First-principles data

[r2SCAN+rVV10] BiInCsH (P3m1): DOS at the Fermi level (SOC included) = 0.008 per eV per atom
[r2SCAN + spin-orbit coupling] cesium tetrachloroferrate(III) (Pnma): μ_orb of Fe (spins ∥ b) = 0.028 Bohr magnetons, orbital contribution to the Fe magnetic moment with spins oriented along the c axis = 0.028 Bohr magnetons
[r2SCAN + spin-orbit coupling] CrMn4Co3 (P4/mmm): orbital contribution to the Cr magnetic moment with spins oriented along the c axis = -0.012 Bohr magnetons, orbital moment per Cr atom (M ∥ a) = -0.011 Bohr magnetons
[r2SCAN] PtTbSi (Pnma): EFG tensor eigenvalue V_zz for Pt = 15.6 ×10²¹ V/m², asymmetry parameter of the electric field gradient at Pt = 0.35
[r2SCAN] AuAgTa (P4/nmm), Au-197 Mossbauer data: Mössbauer quadrupole splitting of gold = -0.92 mm/s, EFG tensor eigenvalue V_zz for Au = -8.72 ×10²¹ V/m², asymmetry parameter of the electric field gradient at Au = 0.00
[r2SCAN + spin-orbit coupling] Cr₂MoSi (P4₂/mmc): orbital magnetic moment of chromium with spins along [1 1̄ 0] = -0.008 Bohr magnetons, orbital magnetic moment of chromium with spins along [110] = -0.005 Bohr magnetons
[r2SCAN] melt-quenched amorphous Te₇₇Sb₁₂In₁₁: low-frequency dielectric constant = 29.880
[r2SCAN] IrMg₄Sr (Pmma): size of the Ir NMR quadrupolar coupling C_Q = 179 MHz, highest NQR transition frequency for Ir = 91.6 MHz
[r2SCAN] europium(II) metaborate (Pbcn), for T = 300 K: percent of heat-carrying phonon scattering due to four-phonon processes = 12, 100 × κ_C/(κ_P + κ_C) = 4
[r2SCAN] PtIrCo (I4mm), Ir-193 Mossbauer data: Mössbauer quadrupole splitting of iridium = 0.70 mm/s, EFG tensor eigenvalue V_zz for Ir = 4.57 ×10²¹ V/m², asymmetry parameter of the electric field gradient at Ir = 0.00
[r2SCAN+rVV10 with HSE06 band edges] holmium monotelluride (100) [Fm3̄m]/Ge₄As₂Te₇(0001) [R3̄m] (remark: this method failed a lab check: a barrier's change between two metals on one substrate; 4f levels left out): E_c − E_F at the interface = -0.18 eV
[r2SCAN] ZnAuIrHf (I4̄m2): size of the Ir NMR quadrupolar coupling C_Q = 335 MHz, highest NQR transition frequency for Ir = 168 MHz, EFG tensor eigenvalue V_zz for Au = 5.37 ×10²¹ V/m², asymmetry parameter of the electric field gradient at Au = 0.00, size of the Au NMR quadrupolar coupling C_Q = 71.0 MHz, highest NQR transition frequency for Au = 35.5 MHz
[r2SCAN+rVV10] HgSe (Pm-3n): EFG tensor eigenvalue V_zz for Hg = -13.6 ×10²¹ V/m², asymmetry parameter of the electric field gradient at Hg = 0.00, size of the Hg NMR quadrupolar coupling C_Q = 127 MHz, highest NQR transition frequency for Hg = 63.7 MHz
[r2SCAN+rVV10] RuMnSe₂ (P4̄m2): single-axis rms displacement u_rms (Mn, 298 K) = 0.098 angstrom, single-axis rms displacement u_rms (Ru, 298 K) = 0.095 angstrom, single-axis rms displacement u_rms (Se, 298 K) = 0.104 angstrom
[r2SCAN + spin-orbit coupling] CuLa₃SiS₇ (P6₃): relaxation-time-normalized electrical conductivity of the undoped crystal parallel to the a axis at 900 K = 2.4e-05 ×10¹⁸ per Ω m s, σ_c/τ (undoped, 900 K) = 5.9e-05 ×10¹⁸ per Ω m s
[HSE06 + spin-orbit coupling] CdAg₄Ge₂S₇ (Cc): intrinsic electron or hole concentration at 900 K = 7e+14 per cm³
[HSE06 + spin-orbit coupling] CdCu₂GeSe₂S₂ (Fmm2), holes: S (600 K, doping 1e+18 cm⁻³) = 648 μV/K, S (600 K, doping 1e+19 cm⁻³) = 451 μV/K, S (600 K, doping 1e+20 cm⁻³) = 266 μV/K, S (600 K, doping 1e+21 cm⁻³) = 122 μV/K
[r2SCAN + spin-orbit coupling] VSc₂Te₄ (Cm): orbital moment per V atom for M ∥ [1 −0.02 −0.28] = -0.001 Bohr magnetons, orbital moment per V atom for M ∥ [0 1 −0.02] = 0.006 Bohr magnetons
[r2SCAN] OsTa₂B₂ (P4/mnc): size of the Os NMR quadrupolar coupling C_Q = 144 MHz, highest NQR transition frequency for Os = 71.9 MHz, asymmetry parameter of the electric field gradient at B = 0.25
[r2SCAN+rVV10 shifted to the HSE06 gap] NpCl₂F₅ (P1̄): computed absorption threshold measured from the band-gap energy = 0.87 eV, direct-transition absorption onset at α = 10 × 10⁴ cm⁻¹ = 3.53 eV, optical absorption coefficient for vertical transitions at a wavelength of 589 nm = 0.45 per μm, limiting efficiency of a 0.5-micrometre-thick solar cell based on the direct absorption spectrum = 12.4 %
[r2SCAN + spin-orbit coupling] AlFe₈NbHf₂ (R3m): orbital contribution to the Nb magnetic moment with spins oriented along the c axis = -0.041 Bohr magnetons, orbital contribution to the Al magnetic moment with spins oriented along the c axis = -0.005 Bohr magnetons, orbital moment per Nb atom (M ∥ a) = -0.029 Bohr magnetons, orbital moment per Al atom (M ∥ a) = -0.003 Bohr magnetons
[r2SCAN + spin-orbit coupling] Al₂WV₅ (P4̄m2): orbital contribution to the W magnetic moment with spins oriented along the c axis = 0.004 Bohr magnetons, orbital moment per W atom (M ∥ a) = 0.000 Bohr magnetons
[DD-RSH-CAM] c-silicon, Asᵢ: 0–0 transition energy for electron capture starting from charge state +1 = 0.62 eV, relaxation energy for electron capture in charge state +1 = 0.18 eV, mean phonon energy ħω for electron capture at q = +1 = 30 meV, photoluminescence peak energy for radiative recombination of a conduction-band electron with the defect in charge state +1 = 0.44 eV, 300 K emission peak width (FWHM) for capture of a CBM electron by the +1 charge state = 0.24 eV
[r2SCAN] Mo₂O₃F (Cmcm): θ_CW = 396 K
[r2SCAN] Al₄AuCuSr₂ (Amm2): size of the Au NMR quadrupolar coupling C_Q = 174 MHz, highest NQR transition frequency for Au = 101 MHz
[r2SCAN+rVV10] CrIrTe4 (C2/m): EFG tensor eigenvalue V_zz for Ir = -4.82 ×10²¹ V/m², asymmetry parameter of the electric field gradient at Ir = 0.15
[HSE06 + spin-orbit coupling] In₂CaP₂ (P6₃/mmc), n-type carriers: S (300 K, doping 1e+18 cm⁻³) = -420 μV/K, S (300 K, doping 1e+19 cm⁻³) = -229 μV/K, S (300 K, doping 1e+20 cm⁻³) = -91 μV/K, S (300 K, doping 1e+21 cm⁻³) = -53 μV/K
[HSE06] Mg0.754Sn0.246O (Fm-3m), random alloy (remark: The cell didn't keep the structure that is given, since its atoms moved up to 1.7 Å from their sites and it was strained by 6%, so its values are those of a distorted form): computed band gap = 1.26 eV
[r2SCAN] Sr₅Si₂Sb (I4/mcm): V/N = 33.4 Å³ per atom
[r2SCAN+rVV10] Ba6IrN (C2/m): density of states at the Fermi level = 0.56 per eV per atom
[r2SCAN with HSE06 band edges] HfMg₂O₄ (C2/m), Mg_Hf, growth conditions giving the lowest defect formation energy (remark: further charges may be stable): defect formation energy at mid-gap = 0.96 eV
[r2SCAN+U] Yb2CoOsO6 (P-1): size of the Os NMR quadrupolar coupling C_Q = 99.4 MHz, highest NQR transition frequency for Os = 54.7 MHz